[LMBJ] AgScSe2 in C2/m: hole mass (harmonic mean over directions) = 0.398 m_e
[GGA-PBEsol] Cd2Mg2Te5Zn in Imm2: hole mass (harmonic mean over directions) = 0.286 m_e, shear modulus (Hill average) = 14.15 GPa, Young's modulus (Hill average) = 38.03 GPa, Poisson's ratio (Hill average) = 0.344, longitudinal speed of sound in a polycrystal = 3.452 km/s